DFT results

Within r2SCAN+rVV10, KBe4AsSe3 (#38) is found to have a mean atomic volume of 21.4 A^3/atom.
Cs4NiO2Br3 (P-1) was studied in r2SCAN+U (remark: the magnetic order is undecided), where its site magnetic moment (max.) equals 0.81 μ_B, its magnetization equals 0.03 T and its energetic preference for ferromagnetism over the lowest-lying alternative ordering equals 0.0 meV per magnetic atom.